Simulation summary

As3Se2S (P-3m1) (external pressure of 5 GPa) was studied in r²SCAN, where its average DOS within approximately ±0.2 eV of the Fermi level equals 0.457 states/eV per atom.